First-principles data

compound	system	theory	remark	solute binding energy relative to a substitutional site in bulk Rh, negative if bound [eV]
fluorine impurity at the CSL Σ5 (310)[001] symmetric tilt boundary in fcc rhodium	most stable interstitial site, one solute atom per 0.91 nm²	r2SCAN	this method missed its lab check	-1.51